{"formula": "orthorhombic Sc4As3S", "sg": "Cmmm", "xc": "isotropic Eliashberg theory in r2SCAN", "superconducting temperature by isotropic Eliashberg theory [K]": 0.0}
{"formula": "monoclinic BiScO4", "sg": "P2/c", "xc": "AMSET without the carriers' screening of phonons (r2SCAN's bands fitted to HSE06's, with spin-orbit coupling)", "mobility of electrons at 900 K by AMSET [cm²/(V s)]": 9, "peak power factor with electrons at 900 K by AMSET [μW/(cm K²)]": 3.8, "Seebeck coefficient with 10¹⁹ electrons per cm³ at 900 K by AMSET [μV/K]": -340, "peak figure of merit with electrons at 900 K for an assumed lattice": 0.25, "mobility of electrons at 900 K by AMSET along the second-best axis [cm²/(V s)]": 10, "rate at which polar phonons scatter electrons in the pure crystal at 900 K [per ps]": 356.0}
{"formula": "TlScO2", "sg": "Pmmn", "xc": "r2SCAN+rVV10", "density [g/cm³]": 7.23, "energy above competing phases [meV/atom]": 39, "cohesive energy [eV/atom]": 5.73}
{"formula": "monoclinic Ag2HgSiSeS3", "sg": "Cm", "case": "gap: own, wavelength: 589, thickness: 500", "xc": "r2SCAN with independent particles and r2SCANh's gap, at long wavelengths", "long-wave refractive index by independent particles": 2.596, "long-wave birefringence by independent particles": 0.093}